Simulation summary

Formula & Space group & Case & Method & Work function [eV] \\
\hline
Ru$_2$Ir$_2$Co & R3m & (11$\bar{2}$0) face, t$_{film}$ = 6.7 Å & DFT (PBEsol) & 4.60 \\
Hf$_6$AuAs$_2$ & P$\bar{6}$2m & (10$\bar{1}$0) face, t$_{film}$ = 19.3 Å & DFT (PBEsol) & 3.99 \\